Calculated properties

| crystal | space group | functional | result |
|---|---|---|---|
| orthorhombic NiPt<sub>3</sub>Al<sub>2</sub> | Cmmm, no. 65 | r2SCAN meta-GGA | average Bader volume per Ni atom 10.8 Å^3; average Bader volume per Pt atom 20.6 Å^3; average Bader volume per Al atom 5.0 Å^3 |
| monoclinic Ca<sub>8</sub>CuAu<sub>2</sub> | Cm, no. 8 | r2SCAN meta-GGA | average Bader volume per Ca atom 22.3 Å^3; average Bader volume per Cu atom 56.1 Å^3; average Bader volume per Au atom 60.9 Å^3 |
| monoclinic K<sub>2</sub>Re<sub>3</sub>Se<sub>6</sub> | C2/c, no. 15 | r2SCAN meta-GGA | average Bader volume per K atom 21.8 Å^3; average Bader volume per Re atom 14.5 Å^3; average Bader volume per Se atom 30.9 Å^3 |
| orthorhombic La<sub>4</sub>C<sub>2</sub>Br<sub>5</sub> | Immm, no. 71 | r2SCAN+rVV10 | average Bader volume per La atom 23.1 Å^3; average Bader volume per C atom 15.6 Å^3; average Bader volume per Br atom 35.1 Å^3 |
| tetragonal YPd<sub>2</sub>Al<sub>2</sub> | I4/mmm, no. 139 | r2SCAN meta-GGA | average Bader volume per Y atom 16.1 Å^3; average Bader volume per Pd atom 29.7 Å^3; average Bader volume per Al atom 8.5 Å^3 |
| orthorhombic YRh<sub>5</sub>Sn<sub>2</sub> | Immm, no. 71 | r2SCAN meta-GGA | average Bader volume per Y atom 14.5 Å^3; average Bader volume per Rh atom 18.8 Å^3; average Bader volume per Sn atom 18.1 Å^3 |
| orthorhombic Pt<sub>5</sub>Zn<sub>2</sub>Ge | Pbam, no. 55 | r2SCAN meta-GGA | average Bader volume per Pt atom 17.3 Å^3; average Bader volume per Zn atom 9.8 Å^3; average Bader volume per Ge atom 11.3 Å^3 |
| tetragonal Ba<sub>2</sub>AgAu<sub>4</sub>Ge<sub>3</sub> | P-4m2, no. 115 | r2SCAN meta-GGA | average Bader volume per Ba atom 25.3 Å^3; average Bader volume per Ag atom 20.0 Å^3; average Bader volume per Au atom 25.3 Å^3; average Bader volume per Ge atom 19.6 Å^3 |
| monoclinic SmCuS<sub>2</sub> | P2<sub>1</sub>/c, no. 14 | r2SCAN meta-GGA | average Bader volume per Sm atom 17.2 Å^3; average Bader volume per Cu atom 12.7 Å^3; average Bader volume per S atom 23.7 Å^3 |
| tetragonal ScZr<sub>12</sub>Zn<sub>3</sub> | P4/mmm, no. 123 | r2SCAN meta-GGA | average Bader volume per Sc atom 13.3 Å^3; average Bader volume per Zr atom 21.4 Å^3; average Bader volume per Zn atom 23.1 Å^3 |
| La2Co3 | Cmce | r2SCAN meta-GGA | average Bader volume per La atom 23.3 Å^3; average Bader volume per Co atom 17.8 Å^3 |
| monoclinic Mn(C<sub>4</sub>H<sub>4</sub>N<sub>2</sub>)<sub>2</sub>(SeCN)<sub>2</sub> | C2/m, no. 12 | r2SCAN+rVV10 | average Bader volume per Mn atom 10.2 Å^3; average Bader volume per C atom 10.2 Å^3; average Bader volume per N atom 15.4 Å^3; average Bader volume per H atom 6.3 Å^3; average Bader volume per Se atom 37.9 Å^3 |